Relaxed structures from a DFT study of Mn on Ge's site at the perfect screw dislocation in Ge (Fd-3m)

They can include metastable forms and reference structures, such as a clean host or a free molecule. Learned potentials proposed many of the starting structures, and made any amorphous part.

The defect in the dipole's cell (Ge575Mn, charge -1, net moment 4 μB), relaxed in r2SCAN:
576
Lattice="21.2816 -19.7002 2.0054 20.7081 19.7002 -2.014 0 0 16.0607" pbc="T T T"
Ge 30.179 10.241 -0.988
Ge 27.843 9.47 -0.762
Ge 13.868 6.907 -0.661
Ge 13.871 9.367 -0.73
Ge 16.187 10.214 -0.588
Ge 23.177 10.286 -0.561
Ge 16.183 12.677 -0.56
Ge 25.488 13.589 -0.602
Ge 18.556 6.14 -0.487
Ge 25.53 6.191 -0.55
Ge 20.871 6.984 -0.474
Ge 20.858 9.444 -0.522
Ge 23.166 12.748 -0.514
Ge 18.499 13.515 -0.478
Ge 18.589 3.682 -0.339
Ge 18.47 15.975 -0.347
Ge 20.778 16.826 -0.318
Ge 20.712 19.282 -0.064
Ge 16.449 0.379 -0.031
Ge 40.803 0.409 -0.005
Ge 14.191 -0.477 0.051
Ge 5.837 0.471 0.086
Ge 30.092 0.532 0.295
Ge 35.976 3.606 0.336
Ge 25.752 -3.666 0.411
Ge 14.115 -2.941 0.376
Ge 5.716 2.92 0.373
Ge 28.069 -2.82 0.551
Ge 8.049 3.67 0.629
Ge 11.836 -3.88 0.671
Ge 8.048 6.15 0.731
Ge 11.827 -6.301 0.754
Mn 33.743 2.575 0.786
Ge 30.461 -6.965 0.865
Ge 31.372 6.952 0.916
Ge 10.361 9.424 1.006
Ge 31.362 9.416 0.965
Ge 9.475 -6.996 1.092
Ge 10.362 6.956 1.089
Ge 32.776 -6.152 1.216
Ge 29.012 6.264 1.235
Ge 12.697 10.203 1.229
Ge 32.762 -3.667 1.303
Ge 29 3.842 1.331
Ge 26.681 10.285 1.295
Ge 7.064 -2.777 1.442
Ge 12.755 2.798 1.405
Ge 15.053 6.109 1.396
Ge 17.362 9.407 1.437
Ge 24.353 9.469 1.429
Ge 26.675 12.754 1.352
Ge 15.002 13.52 1.42
Ge 35.075 -2.849 1.54
Ge 22.045 6.168 1.542
Ge 17.372 6.946 1.492
Ge 24.362 7.009 1.467
Ge 19.68 10.247 1.484
Ge 19.667 12.706 1.523
Ge 21.982 13.548 1.518
Ge 4.748 -3.643 1.563
Ge 26.714 2.917 1.6
Ge 15.073 3.646 1.551
Ge 10.756 -0.57 1.675
Ge 19.764 2.857 1.704
Ge 22.071 3.707 1.683
Ge 21.947 16.006 1.658
Ge 34.935 -0.354 1.777
Ge 26.639 0.454 1.92
Ge 17.542 -0.455 2.038
Ge 24.381 -0.399 1.999
Ge 2.288 0.439 1.985
Ge 12.972 0.369 1.966
Ge 19.843 0.402 1.985
Ge 37.289 0.416 1.961
Ge 6.975 -0.342 2.115
Ge 20.037 -16.835 2.269
Ge 22.344 -15.986 2.294
Ge 22.238 -3.698 2.305
Ge 17.595 -2.912 2.28
Ge 24.542 -2.845 2.348
Ge 37.233 2.872 2.295
Ge 22.321 -13.526 2.433
Ge 19.957 -6.999 2.441
Ge 15.288 -3.759 2.386
Ge 4.544 3.74 2.386
Ge 17.66 -12.758 2.482
Ge 24.636 -12.686 2.51
Ge 17.655 -10.301 2.534
Ge 24.634 -10.225 2.544
Ge 19.969 -9.457 2.486
Ge 15.3 -6.216 2.527
Ge 22.27 -6.155 2.45
Ge 15.362 -13.637 2.581
Ge 26.955 -6.921 2.618
Ge 10.626 -2.895 2.617
Ge 12.986 -9.504 2.745
Ge 26.951 -9.38 2.684
Ge 12.989 -7.053 2.748
Ge 29.307 -3.647 2.689
Ge 32.446 3.695 2.665
Ge 29.292 -6.121 2.81
Ge 9.203 3.006 2.762
Ge 30.096 0.626 2.947
Ge 32.516 6.127 2.888
Ge 9.104 0.596 3.047
Ge 30.179 10.26 3.032
Ge 33.978 -7.041 3.221
Ge 8.3 -6.135 3.17
Ge 11.552 6.116 3.168
Ge 8.315 -3.659 3.285
Ge 31.617 -2.874 3.341
Ge 30.167 3.037 3.302
Ge 11.555 3.644 3.314
Ge 27.85 7.014 3.3
Ge 13.865 9.404 3.29
Ge 27.847 9.475 3.284
Ge 13.875 6.936 3.36
Ge 16.187 10.23 3.421
Ge 16.173 12.694 3.443
Ge 25.485 13.575 3.399
Ge 36.261 -3.706 3.544
Ge 18.549 6.131 3.524
Ge 25.527 6.198 3.474
Ge 20.866 6.976 3.537
Ge 20.856 9.436 3.489
Ge 23.175 10.276 3.451
Ge 23.165 12.737 3.497
Ge 18.492 13.525 3.535
Ge 3.544 -2.838 3.631
Ge 16.266 2.818 3.618
Ge 25.544 3.74 3.603
Ge 38.58 -2.892 3.676
Ge 23.239 2.893 3.715
Ge 18.578 3.671 3.671
Ge 18.462 15.986 3.666
Ge 20.772 16.83 3.699
Ge 38.521 -0.432 3.909
Ge 27.975 -0.334 3.875
Ge 3.378 -0.393 3.981
Ge 21.006 -0.422 4.024
Ge 16.31 0.371 3.99
Ge 23.289 0.438 3.994
Ge 33.954 0.431 3.98
Ge 40.829 0.409 3.979
Ge 20.69 19.284 3.977
Ge 13.991 -0.492 4.101
Ge 5.637 0.457 4.066
Ge 23.522 -16.807 4.273
Ge 18.855 -16.02 4.313
Ge 18.764 -3.733 4.305
Ge 21.069 -2.877 4.28
Ge 31.756 -0.55 4.291
Ge 18.788 -6.191 4.442
Ge 25.744 -3.64 4.423
Ge 14.113 -2.941 4.39
Ge 5.714 2.921 4.389
Ge 36.044 3.646 4.402
Ge 18.839 -13.562 4.462
Ge 25.809 -13.503 4.52
Ge 21.154 -12.718 4.453
Ge 21.144 -10.258 4.496
Ge 23.462 -9.416 4.537
Ge 16.474 -7.034 4.522
Ge 23.454 -6.954 4.484
Ge 28.058 -2.772 4.538
Ge 14.152 -12.803 4.628
Ge 16.475 -9.493 4.556
Ge 25.773 -6.107 4.579
Ge 11.78 -3.692 4.647
Ge 33.693 2.859 4.565
Ge 28.13 -12.687 4.694
Ge 14.162 -10.347 4.7
Ge 28.131 -10.229 4.707
Ge 7.993 3.858 4.684
Ge 11.781 -6.171 4.755
Ge 8.003 6.278 4.761
Ge 30.466 -6.981 4.886
Ge 31.344 6.987 4.932
Ge 30.459 -9.443 4.961
Ge 10.365 9.429 5.022
Ge 31.348 9.44 4.996
Ge 9.466 -6.973 5.118
Ge 10.357 6.968 5.097
Ge 32.82 -6.285 5.215
Ge 32.828 -3.863 5.284
Ge 29.034 6.16 5.273
Ge 12.694 10.215 5.273
Ge 26.661 10.313 5.31
Ge 7.075 -2.82 5.422
Ge 29.002 3.68 5.395
Ge 15.053 6.092 5.408
Ge 17.363 9.405 5.444
Ge 24.345 9.471 5.446
Ge 26.658 12.769 5.373
Ge 12.767 2.759 5.452
Ge 17.372 6.94 5.504
Ge 24.351 7.011 5.484
Ge 19.683 10.245 5.495
Ge 19.671 12.707 5.531
Ge 15.013 13.494 5.453
Ge 21.99 13.55 5.528
Ge 4.755 -3.664 5.563
Ge 35.104 -2.914 5.571
Ge 26.686 2.923 5.635
Ge 15.084 3.624 5.57
Ge 22.036 6.172 5.557
Ge 9.074 0.548 5.688
Ge 19.755 2.86 5.717
Ge 22.061 3.714 5.696
Ge 21.959 16.011 5.666
Ge 35.179 -0.447 5.882
Ge 26.828 0.473 5.901
Ge 17.537 -0.457 6.004
Ge 6.858 -0.391 5.979
Ge 24.511 -0.39 6.008
Ge 19.819 0.404 5.973
Ge 37.442 0.386 5.99
Ge 12.855 0.324 6.13
Ge 2.286 0.436 6.052
Ge 20.043 -16.838 6.274
Ge 22.352 -15.993 6.305
Ge 22.246 -3.69 6.324
Ge 17.586 -2.911 6.286
Ge 37.262 2.829 6.337
Ge 22.33 -13.533 6.447
Ge 15.283 -3.762 6.404
Ge 24.557 -2.837 6.374
Ge 4.544 3.738 6.399
Ge 17.654 -12.756 6.495
Ge 24.644 -12.692 6.526
Ge 17.65 -10.297 6.548
Ge 19.967 -9.455 6.504
Ge 19.959 -6.996 6.46
Ge 15.3 -6.219 6.534
Ge 22.275 -6.15 6.467
Ge 15.334 -13.596 6.599
Ge 24.634 -10.233 6.559
Ge 26.951 -6.95 6.626
Ge 9.205 2.872 6.628
Ge 12.978 -9.499 6.728
Ge 26.959 -9.417 6.692
Ge 12.979 -7.039 6.712
Ge 29.269 -3.658 6.671
Ge 32.504 3.646 6.737
Ge 29.273 -6.13 6.817
Ge 10.628 -3.024 6.781
Ge 31.721 -0.604 6.931
Ge 32.518 6.12 6.861
Ge 10.726 -0.614 7.064
Ge 30.169 10.264 7.056
Ge 8.279 -6.129 7.198
Ge 31.622 -3.016 7.211
Ge 11.531 6.108 7.175
Ge 33.975 -7.028 7.286
Ge 8.276 -3.66 7.335
Ge 11.514 3.635 7.297
Ge 27.832 7.034 7.275
Ge 13.873 9.362 7.297
Ge 27.835 9.484 7.275
Ge 30.192 2.891 7.403
Ge 13.869 6.904 7.367
Ge 16.19 10.206 7.436
Ge 25.488 13.588 7.43
Ge 18.556 6.143 7.543
Ge 25.521 6.197 7.485
Ge 20.858 9.445 7.508
Ge 23.178 10.286 7.47
Ge 16.188 12.665 7.46
Ge 23.166 12.748 7.517
Ge 18.501 13.51 7.55
Ge 36.274 -3.747 7.572
Ge 3.566 -2.843 7.635
Ge 16.285 2.827 7.646
Ge 25.524 3.739 7.636
Ge 20.872 6.985 7.558
Ge 38.58 -2.905 7.705
Ge 23.222 2.893 7.729
Ge 18.591 3.684 7.693
Ge 18.475 15.969 7.681
Ge 20.783 16.822 7.71
Ge 33.854 0.335 7.848
Ge 38.529 -0.451 7.986
Ge 3.52 -0.394 8.002
Ge 20.981 -0.422 8.013
Ge 27.851 -0.386 8.032
Ge 16.45 0.38 8
Ge 23.281 0.435 7.962
Ge 40.812 0.405 8.024
Ge 20.719 19.278 7.965
Ge 14.192 -0.475 8.082
Ge 5.839 0.467 8.114
Ge 23.517 -16.806 8.298
Ge 18.865 -16.021 8.318
Ge 18.755 -3.728 8.316
Ge 21.06 -2.876 8.291
Ge 30.067 0.557 8.315
Ge 25.75 -3.664 8.44
Ge 14.116 -2.939 8.407
Ge 5.719 2.917 8.401
Ge 36.074 3.622 8.422
Ge 18.838 -13.564 8.472
Ge 25.812 -13.504 8.545
Ge 21.153 -12.722 8.462
Ge 21.143 -10.264 8.508
Ge 23.459 -9.422 8.55
Ge 16.465 -7.033 8.539
Ge 23.451 -6.962 8.499
Ge 18.78 -6.188 8.456
Ge 16.472 -9.492 8.573
Ge 25.77 -6.126 8.591
Ge 28.067 -2.816 8.581
Ge 33.758 2.76 8.57
Ge 14.147 -12.777 8.652
Ge 14.145 -10.31 8.715
Ge 11.837 -3.878 8.703
Ge 8.051 3.668 8.657
Ge 28.125 -12.667 8.761
Ge 28.127 -10.213 8.753
Ge 11.827 -6.297 8.785
Ge 8.048 6.147 8.761
Ge 30.461 -6.972 8.895
Ge 31.354 6.967 8.944
Ge 30.463 -9.439 8.977
Ge 10.36 9.418 9.036
Ge 31.36 9.428 9.004
Ge 9.47 -6.98 9.132
Ge 10.362 6.951 9.118
Ge 32.776 -6.17 9.244
Ge 32.775 -3.693 9.338
Ge 28.999 6.278 9.268
Ge 12.697 10.191 9.258
Ge 26.679 10.289 9.334
Ge 12.755 2.798 9.435
Ge 28.993 3.858 9.357
Ge 15.052 6.109 9.427
Ge 26.674 12.758 9.388
Ge 7.065 -2.781 9.474
Ge 17.372 6.947 9.523
Ge 24.362 7.011 9.505
Ge 17.361 9.408 9.468
Ge 24.351 9.472 9.464
Ge 19.679 10.247 9.514
Ge 15.015 13.472 9.455
Ge 21.981 13.547 9.549
Ge 4.748 -3.643 9.594
Ge 35.109 -2.939 9.589
Ge 26.712 2.921 9.637
Ge 15.073 3.647 9.582
Ge 22.045 6.169 9.577
Ge 19.666 12.705 9.555
Ge 10.755 -0.569 9.707
Ge 19.762 2.859 9.74
Ge 22.069 3.709 9.724
Ge 21.947 16.005 9.69
Ge 34.987 -0.491 9.87
Ge 24.376 -0.398 10.029
Ge 2.293 0.437 10.013
Ge 12.972 0.37 9.997
Ge 19.843 0.404 10.017
Ge 37.306 0.373 10
Ge 26.635 0.455 9.951
Ge 17.542 -0.454 10.07
Ge 6.974 -0.344 10.147
Ge 20.037 -16.839 10.293
Ge 22.345 -15.987 10.321
Ge 22.235 -3.7 10.334
Ge 17.595 -2.911 10.311
Ge 15.288 -3.757 10.417
Ge 24.54 -2.846 10.378
Ge 37.262 2.822 10.375
Ge 4.548 3.738 10.413
Ge 22.32 -13.528 10.463
Ge 17.656 -12.77 10.509
Ge 24.635 -12.688 10.54
Ge 19.964 -9.464 10.516
Ge 19.953 -7.004 10.471
Ge 22.267 -6.159 10.48
Ge 15.334 -13.61 10.605
Ge 17.646 -10.308 10.562
Ge 24.633 -10.228 10.574
Ge 26.953 -6.926 10.648
Ge 15.301 -6.215 10.558
Ge 10.625 -2.895 10.649
Ge 26.949 -9.384 10.714
Ge 29.306 -3.659 10.713
Ge 32.559 3.627 10.72
Ge 12.987 -9.502 10.777
Ge 12.989 -7.051 10.779
Ge 29.29 -6.131 10.838
Ge 9.203 3.006 10.793
Ge 32.552 6.096 10.866
Ge 30.097 0.591 10.951
Ge 9.104 0.596 11.079
Ge 30.187 10.243 11.079
Ge 8.301 -6.134 11.213
Ge 11.55 6.115 11.199
Ge 33.98 -7.057 11.25
Ge 8.315 -3.658 11.323
Ge 30.207 2.997 11.273
Ge 11.554 3.643 11.345
Ge 27.858 7.013 11.345
Ge 13.864 9.402 11.323
Ge 27.85 9.474 11.321
Ge 31.618 -2.901 11.362
Ge 13.874 6.935 11.392
Ge 25.483 13.577 11.434
Ge 25.534 6.197 11.51
Ge 20.853 9.438 11.522
Ge 16.188 10.222 11.46
Ge 23.172 10.278 11.484
Ge 16.176 12.683 11.489
Ge 23.163 12.739 11.53
Ge 36.288 -3.777 11.583
Ge 25.56 3.738 11.647
Ge 18.547 6.133 11.557
Ge 20.864 6.978 11.57
Ge 18.493 13.52 11.57
Ge 38.589 -2.911 11.71
Ge 3.543 -2.838 11.662
Ge 16.263 2.818 11.65
Ge 18.574 3.672 11.704
Ge 18.465 15.98 11.705
Ge 20.772 16.829 11.733
Ge 23.249 2.893 11.753
Ge 27.972 -0.344 11.9
Ge 38.537 -0.452 11.955
Ge 3.378 -0.394 12.013
Ge 16.309 0.371 12.022
Ge 23.292 0.437 12.028
Ge 33.971 0.356 11.998
Ge 40.839 0.401 12.009
Ge 20.691 19.283 12.014
Ge 13.99 -0.492 12.132
Ge 21.008 -0.421 12.056
Ge 5.637 0.457 12.097
Ge 23.526 -16.809 12.298
Ge 18.867 -16.032 12.34
Ge 18.765 -3.733 12.336
Ge 21.07 -2.877 12.311
Ge 31.749 -0.585 12.302
Ge 14.112 -2.941 12.421
Ge 5.713 2.921 12.419
Ge 18.832 -13.571 12.494
Ge 25.808 -13.506 12.549
Ge 21.149 -12.724 12.482
Ge 21.14 -10.263 12.526
Ge 23.451 -6.958 12.513
Ge 18.789 -6.192 12.473
Ge 25.741 -3.645 12.45
Ge 36.088 3.627 12.457
Ge 16.48 -9.495 12.588
Ge 23.458 -9.421 12.566
Ge 16.475 -7.034 12.553
Ge 25.77 -6.113 12.609
Ge 28.057 -2.784 12.562
Ge 33.773 2.776 12.62
Ge 14.171 -12.798 12.67
Ge 28.129 -12.69 12.723
Ge 14.165 -10.341 12.733
Ge 28.128 -10.234 12.737
Ge 11.779 -3.693 12.679
Ge 7.992 3.858 12.714
Ge 11.782 -6.173 12.787
Ge 8.002 6.278 12.792
Ge 30.461 -6.991 12.916
Ge 30.456 -9.45 12.99
Ge 31.394 6.894 12.978
Ge 31.373 9.379 13.024
Ge 10.357 6.969 13.128
Ge 10.364 9.431 13.054
Ge 9.472 -6.983 13.158
Ge 32.817 -6.304 13.242
Ge 32.824 -3.888 13.31
Ge 29.06 6.135 13.301
Ge 12.693 10.216 13.306
Ge 26.663 10.31 13.344
Ge 29.09 3.658 13.428
Ge 15.051 6.093 13.44
Ge 26.658 12.767 13.404
Ge 7.073 -2.817 13.456
Ge 12.765 2.759 13.483
Ge 17.37 6.94 13.539
Ge 24.353 7.01 13.517
Ge 17.362 9.404 13.483
Ge 24.346 9.47 13.477
Ge 19.682 10.245 13.529
Ge 15.008 13.499 13.495
Ge 4.754 -3.662 13.597
Ge 35.117 -2.978 13.583
Ge 15.081 3.624 13.602
Ge 22.037 6.171 13.588
Ge 19.67 12.707 13.567
Ge 21.988 13.551 13.561
Ge 9.072 0.549 13.721
Ge 19.755 2.859 13.746
Ge 26.741 2.917 13.663
Ge 22.062 3.713 13.727
Ge 21.957 16.012 13.701
Ge 35.203 -0.537 13.88
Ge 26.843 0.467 13.937
Ge 17.537 -0.458 14.034
Ge 6.856 -0.389 14.012
Ge 24.521 -0.39 14.04
Ge 19.82 0.403 14.004
Ge 37.437 0.386 14.016
Ge 2.286 0.436 14.084
Ge 12.854 0.324 14.161
Ge 20.058 -16.845 14.304
Ge 22.36 -15.997 14.329
Ge 17.586 -2.913 14.316
Ge 15.282 -3.765 14.435
Ge 22.249 -3.69 14.354
Ge 24.561 -2.838 14.405
Ge 37.294 2.833 14.405
Ge 4.542 3.739 14.429
Ge 22.327 -13.538 14.476
Ge 17.656 -12.763 14.53
Ge 19.968 -9.457 14.535
Ge 19.96 -6.997 14.491
Ge 22.276 -6.151 14.498
Ge 15.34 -13.609 14.642
Ge 24.641 -12.696 14.554
Ge 17.651 -10.302 14.581
Ge 24.63 -10.239 14.589
Ge 15.3 -6.223 14.565
Ge 26.954 -9.426 14.722
Ge 12.979 -7.045 14.743
Ge 26.942 -6.963 14.656
Ge 29.252 -3.683 14.695
Ge 9.203 2.873 14.66
Ge 12.984 -9.507 14.763
Ge 29.261 -6.147 14.846
Ge 10.627 -3.024 14.811
Ge 31.705 -0.658 14.923
Ge 32.651 3.492 14.852
Ge 32.572 6.015 14.93
Ge 10.726 -0.614 15.094
Ge 8.28 -6.131 15.229
Ge 31.596 -3.051 15.225
Ge 11.53 6.11 15.206
Ge 33.971 -7.026 15.321
Ge 11.513 3.636 15.329
Ge 27.847 7.018 15.303
Ge 8.276 -3.661 15.366
Ge 30.264 2.862 15.468
Ge 36.266 -3.738 15.618
Ge 38.576 -2.9 15.739
Ge 3.564 -2.841 15.668
Ge 33.818 0.389 15.666
Ge 16.284 2.826 15.676
Ge 25.542 3.734 15.653
Ge 23.233 2.891 15.751
Ge 3.518 -0.392 16.036
Ge 20.984 -0.422 16.043
Ge 38.517 -0.446 16.019
Ge 23.286 0.433 15.991
Ge 27.867 -0.389 16.07
Ge 23.515 -16.806 16.33
Ge 18.884 -16.027 16.341
Ge 18.757 -3.728 16.346
Ge 21.063 -2.877 16.321
Ge 18.842 -13.569 16.508
Ge 21.153 -12.723 16.492
Ge 21.144 -10.264 16.539
Ge 23.451 -6.963 16.53
Ge 18.781 -6.188 16.487
Ge 25.811 -13.502 16.575
Ge 16.475 -9.494 16.607
Ge 23.459 -9.422 16.58
Ge 16.467 -7.034 16.569
Ge 25.77 -6.128 16.622
Ge 14.163 -12.787 16.704
Ge 14.15 -10.318 16.748
Ge 28.124 -12.665 16.791
Ge 28.127 -10.211 16.784
Ge 30.464 -9.433 17.009
